We ran r²SCAN on Pd8SSn2 (space group Immm, no. 71) and found that its reflectivity for light of wavelength 450 nm is 51 %, its reflectivity for light of wavelength 550 nm is 57 %, its reflectivity for light of wavelength 633 nm is 59 % and its reflectivity for light of wavelength 650 nm is 59 %.